Relaxed structures from a DFT study of the reaction Rh(EtCp)(chd)* → Rh(cyclo[C(CHCH3)CHCHCHCH])(chd)* + H* on Rh(211) precovered with 7.9 NH per nm²

They can include metastable forms and reference structures, such as a clean host or a free molecule. Learned potentials proposed many of the starting structures, and made any amorphous part.

A slab (H14N14Rh120), relaxed in rev-vdW-DF2 with the first 60 atoms held:
148
Lattice="13.4753 0 0 -2.6951 13.2031 0 0 0 30" pbc="T T F"
Rh 6.738 0 6
Rh -0.27 1.32 6
Rh 6.199 2.641 6
Rh -0.808 3.961 6
Rh 5.66 5.281 6
Rh -1.347 6.601 6
Rh 5.121 7.922 6
Rh -1.887 9.242 6
Rh 4.582 10.562 6
Rh -2.426 11.883 6
Rh 2.156 0.44 6.778
Rh 8.624 1.76 6.778
Rh 1.617 3.081 6.778
Rh 8.085 4.401 6.778
Rh 1.078 5.721 6.778
Rh 7.546 7.042 6.778
Rh 0.539 8.362 6.778
Rh 7.007 9.682 6.778
Rh 0 11.002 6.778
Rh 6.468 12.323 6.778
Rh 11.05 0.88 7.556
Rh 4.043 2.2 7.556
Rh 10.511 3.521 7.556
Rh 3.504 4.841 7.556
Rh 9.972 6.161 7.556
Rh 2.965 7.482 7.556
Rh 9.433 8.802 7.556
Rh 2.426 10.122 7.556
Rh 8.894 11.443 7.556
Rh 1.887 12.763 7.556
Rh 0 0 8.334
Rh 6.468 1.32 8.334
Rh -0.539 2.641 8.334
Rh 5.929 3.961 8.334
Rh -1.078 5.281 8.334
Rh 5.39 6.601 8.334
Rh -1.617 7.922 8.334
Rh 4.851 9.242 8.334
Rh -2.156 10.562 8.334
Rh 4.312 11.883 8.334
Rh 8.894 0.44 9.112
Rh 1.887 1.76 9.112
Rh 8.355 3.081 9.112
Rh 1.347 4.401 9.112
Rh 7.816 5.721 9.112
Rh 0.808 7.042 9.112
Rh 7.277 8.362 9.112
Rh 0.27 9.682 9.112
Rh 6.738 11.002 9.112
Rh -0.269 12.323 9.112
Rh 4.312 0.88 9.89
Rh 10.78 2.2 9.89
Rh 3.773 3.521 9.89
Rh 10.241 4.841 9.89
Rh 3.234 6.161 9.89
Rh 9.702 7.482 9.89
Rh 2.695 8.802 9.89
Rh 9.163 10.122 9.89
Rh 2.156 11.443 9.89
Rh 8.624 12.763 9.89
Rh 6.738 0.002 10.629
Rh 12.652 3.958 10.644
Rh 5.644 5.277 10.636
Rh -1.887 9.237 10.624
Rh 13.19 1.323 10.677
Rh 6.187 2.644 10.668
Rh 12.111 6.598 10.671
Rh 5.101 7.916 10.677
Rh 4.572 10.565 10.669
Rh 11.042 11.884 10.663
Rh 2.157 0.446 11.389
Rh 8.604 1.767 11.425
Rh 8.066 4.404 11.434
Rh 1.052 5.719 11.433
Rh 7.516 7.037 11.415
Rh 0.524 8.357 11.43
Rh 7.003 9.682 11.39
Rh -0.021 11.003 11.406
Rh 1.59 3.058 11.459
Rh 6.452 12.303 11.454
Rh 9.986 6.159 12.149
Rh 11.058 0.877 12.18
Rh 4.043 2.206 12.171
Rh 10.478 3.521 12.164
Rh 3.481 4.832 12.151
Rh 2.961 7.484 12.19
Rh 9.405 8.799 12.175
Rh 2.442 10.12 12.16
Rh 8.896 11.447 12.176
Rh 1.86 12.766 12.176
Rh 6.495 1.332 13.029
Rh -1.601 7.92 13.033
Rh -2.137 10.52 13
Rh 4.302 11.918 13.021
Rh 12.881 2.667 13.076
Rh 5.911 3.954 13.077
Rh 12.379 5.294 13.092
Rh 5.366 6.558 13.057
Rh 4.782 9.221 13.069
Rh 10.719 13.188 13.059
Rh 8.922 0.458 13.721
Rh 1.354 4.393 13.748
Rh 7.868 5.768 13.718
Rh 0.297 9.738 13.727
Rh -0.284 12.321 13.749
Rh 8.281 3.09 13.794
Rh 0.776 7.038 13.765
Rh 7.269 8.351 13.753
Rh 1.844 1.746 13.885
Rh 6.678 10.973 13.918
Rh 4.39 0.884 14.535
Rh 9.747 7.533 14.549
Rh 9.237 10.116 14.528
Rh 2.191 11.497 14.543
N 12.153 3.887 14.578
N 5.177 5.178 14.573
Rh 2.65 8.838 14.606
N 11.019 9.123 14.597
Rh 8.62 12.764 14.588
N 3.467 13.081 14.601
N 1.011 0.125 14.683
Rh 10.768 2.261 14.714
Rh 3.821 3.549 14.712
Rh 10.24 4.864 14.727
Rh 3.254 6.16 14.704
N 5.859 9.339 14.691
H 6.772 0 15.419
N 9.93 0.655 15.432
H -0.719 3.993 15.402
H 5.779 5.312 15.394
N 8.831 6.069 15.429
N 1.82 7.274 15.428
H -1.846 9.257 15.412
N 1.282 10.032 15.438
N 3.058 1.915 15.477
N 9.253 3.31 15.488
N 2.306 4.59 15.483
N 7.924 11.158 15.496
H 0.656 0.027 15.644
H 5.507 9.222 15.65
H 9.527 0.565 16.374
H 2.674 1.792 16.421
H 8.849 3.226 16.429
H 1.916 4.512 16.432
H 8.429 6.018 16.372
H 1.422 7.183 16.371
H 0.881 9.984 16.382
H 7.567 11.038 16.451
